First-principles data

GGA-PBEsol gives Mg<sub>3</sub>ZnSi<sub>4</sub>O<sub>12</sub> [No. 5] a formation energy of -2.69 eV per atom.
r²SCAN predicts that PbSn [No. 166] (-2% uniaxial strain along [1-100]) (remark: without LO-TO splitting) has a highest zone-center phonon of 163 cm⁻¹.
r²SCAN gives Cs<sub>2</sub>Be<sub>2</sub>Br<sub>3</sub>Cl<sub>3</sub> [No. 1] a formation energy of -1.84 eV per atom.
r²SCAN gives Cu<sub>2</sub>SnSTe<sub>2</sub> [No. 36] a density of 5.762 g/cm³, a mean distance to the nearest neighbour of 2.419 Å, a lattice constant a of 12.54 Å, a lattice constant b of 7.138 Å, a lattice constant c of 6.864 Å and a mean distance from Te to its 4 nearest neighbours of 2.630 Å.
GGA-PBEsol predicts that In<sub>2</sub>VAsO<sub>8</sub> [No. 38] has a mean electronic relative permittivity of 3.971, a mean lattice thermal conductivity at 300 K of 8.729 W/(m K), a mean lattice thermal conductivity at 300 K with a single isotope of each element of 8.737 W/(m K) and a long-wavelength refractive index (mean over directions) of 1.993.
BEEF-vdW predicts that rhombohedral LiIrSe2 [No. 166] has a volume of 19.0 Å³ per atom.
mBJ predicts that Fr<sub>2</sub>MoAgI<sub>6</sub> [No. 225] has a calculated band gap of 1.28 eV.
As measured, Zn2GeO4 (hexagonal, R-3) has a density of 4.82 g/cm³. r²SCAN gives cubic spinel Zn<sub>2</sub>GeO<sub>4</sub> [No. 227] a lattice constant a of 8.329 Å, a density of 6.148 g/cm³, a mean distance to the nearest neighbour of 1.872 Å and a mean distance from Ge to its 4 nearest neighbours of 1.783 Å.
HSE12s gives V3SnN [Pm-3m] a Poisson's ratio (Hill average) of 0.339, a longitudinal speed of sound in a polycrystal of 6.641 km/s, a transverse speed of sound in a polycrystal of 3.276 km/s and an elastic Debye temperature of 471.6 K.
r²SCAN predicts that Sc<sub>4</sub>AlN<sub>5</sub> [No. 87] has an elastic Debye temperature of 923.4 K.
r²SCAN gives Zr<sub>2</sub>Pt<sub>2</sub>GaAs [No. 122] (on the lattice of Zr2Pt2GaSb) a mean distance to the nearest neighbour of 2.698 Å and a mean distance from the As site to its 4 nearest neighbours of 2.732 Å.
PET-OMat-S (machine-learned potential) predicts that Cd3HgS4 [P-43m] has a volume of 26.3 Å³ per atom.